Computed values

With DFT-r2SCAN, we obtain for CsF6Ir in R-3 a Neel temperature of 3.2 K, a mean field temperature of 4.4 K, a Curie Weiss temperature of -4.4 K, a magnon bandwidth of 1.2 meV and a fastest magnon speed of 0.54 km/s.